First-principles data

* AlBaNdSe5Sr in Fmmm: r²SCAN volumetric mass density 5.35 g cm⁻³, energy above the convex hull of competing phases 47 meV/atom
* Ag4Hg4V3O12(AsO4) in C2: HSE theoretical VBM–CBM gap 2.51 eV